DFT results

Q: What does DFT-LDA give for Ba$_{2}$GeNAs (space group P2$_{1}$/m) (remark: doubtful: it includes the strain energy of another functional's geometry)?
A: The ΔE$_{f}$ is -1.00 eV atom⁻¹.